Calculated properties

Within DFT-LDA, InSb3S6 (P21/m) (remark: doubtful: it includes the strain energy of another functional's geometry) is found to have a formation energy from the elements of -0.3 eV/atom.
In3Pt2La3 (P-62m) was studied in PET-OMat-S (machine-learned potential), where its formation energy from the elements equals -0.9 eV/atom.
Within BEEF-vdW, Cu3Zn (P63/mmc) (remark: doubtful: it includes the strain energy of another functional's geometry) is found to have a formation energy from the elements of 0.0 eV/atom. In experiments on Cu3Zn (phase not stated), the formation enthalpy is -30.1 kJ/mol (298 K).
Within HSE06 hybrid DFT, ZnCaAsH (R-3m) is found to have a formation energy from the elements of -0.8 eV/atom.
Sr2CN2F2 (P-3m1) was studied in HSE06 hybrid DFT, where its formation energy from the elements equals -2.2 eV/atom.
Within r²SCAN+D3(BJ), PdRu3Zr2Si3 (Amm2) is found to have a formation energy from the elements of -0.8 eV/atom.
Mg10LaBa3Si6 (I4mm) was studied in r2SCAN meta-GGA, where its formation energy from the elements equals -0.3 eV/atom.
Within r2SCAN meta-GGA, NiAu3As8 (R-3) is found to have a formation energy from the elements of -0.1 eV/atom.
Au4PtY5 (P4/mmm) was studied in vdW-DF3-opt2 (remark: doubtful: it includes the strain energy of another functional's geometry), where its formation energy from the elements equals -1.0 eV/atom.
Within r2SCAN meta-GGA, Mg2Cd2S3Se (P4/mmm) is found to have a formation energy from the elements of -1.1 eV/atom.
Nb4Ba5O15 (P-3m1) was studied in r²SCAN+rVV10 (remark: doubtful: it includes the strain energy of another functional's geometry), where its formation energy from the elements equals -3.2 eV/atom.
Within HSE06 hybrid DFT, VAgK2S4 (Fddd) is found to have a formation energy from the elements of -1.1 eV/atom.
Hg2Ag4SiGeS6Te2 (Pm) was studied in r2SCAN meta-GGA, where its formation energy from the elements equals -0.3 eV/atom.
Cd3PbS4 (Cm) was studied in HSE06 hybrid DFT, where its formation energy from the elements equals -0.7 eV/atom.
Within HSE06 hybrid DFT, GaAlAg4B2S8 (C2) is found to have a formation energy from the elements of -0.5 eV/atom.
Ga4CoRh2La (R-3m) was studied in WC (remark: doubtful: it includes the strain energy of another functional's geometry), where its formation energy from the elements equals -0.6 eV/atom.
Ti2WMn3 (P4/mmm) was studied in optB86b-vdW (remark: doubtful: it includes the strain energy of another functional's geometry), where its formation energy from the elements equals -0.3 eV/atom.
Al2GaPSb2 (Cm) was studied in r²SCAN+D3(BJ)-ATM, where its formation energy from the elements equals -0.3 eV/atom.
Within HSE06 hybrid DFT, Pt4Ru5 (I4/mmm) (remark: doubtful: it includes the strain energy of another functional's geometry) is found to have a formation energy from the elements of 0.0 eV/atom.
Within r2SCAN meta-GGA, Pd2Pt7NiCo2 (I4mm) is found to have a formation energy from the elements of -0.1 eV/atom.
W7V2 (P-3m1) was studied in r2SCAN meta-GGA, where its formation energy from the elements equals -0.1 eV/atom.
CaLaRh4In2 (P-6m2) was studied in PET-OMAD-S (machine-learned potential), where its formation energy from the elements equals -0.4 eV/atom.
A sheet of Pt2PdSe6 (P-31m) (1 layer) was studied in HSE06+D3(BJ) (remark: doubtful: it includes the strain energy of another functional's geometry), where its formation energy from the elements equals -0.2 eV/atom.
Al2CoMn2B2 (Cmmm) was studied in DFT (PBEsol), where its formation energy from the elements equals -0.6 eV/atom.
Within r2SCAN meta-GGA, NaH3Si2O6 (Fdd2) is found to have a formation energy from the elements of -2.2 eV/atom.
FeSc5 (C2/m) was studied in r²SCAN+rVV10, where its formation energy from the elements equals 0.0 eV/atom.
Within PET-OMAD-S (machine-learned potential), Ir6Sc2B (Fm-3m) is found to have a formation energy from the elements of -0.7 eV/atom.
Within PBEsol+D3(BJ), Li2SiO3 (Cmc2_1) (remark: doubtful: it includes the strain energy of another functional's geometry) is found to have a formation energy from the elements of -2.6 eV/atom. In the lab, Li2SiO3 (Cmc21) shows a formation enthalpy of -1648.1 kJ/mol (298 K).
Ti2HfSi2 (P4/mbm) was studied in N12 (remark: doubtful: it includes the strain energy of another functional's geometry), where its formation energy from the elements equals -1.0 eV/atom.
Within r²SCAN+SOC, Ir3V (P6_3/mmc) is found to have a formation energy from the elements of -0.5 eV/atom.
Zr3HfMg2N6 (C2/m) was studied in SevenNet-0 (machine-learned potential), where its formation energy from the elements equals -1.5 eV/atom.
Within r2SCAN meta-GGA, CoCu (R3m) is found to have a formation energy from the elements of 0.1 eV/atom.